Computed values

YMg3AsP2 (space group R3m)
functional: r2SCAN+rVV10
density: 3.38 g/cm³
energy above competing phases: 58 meV/atom
cohesive energy: 3.90 eV/atom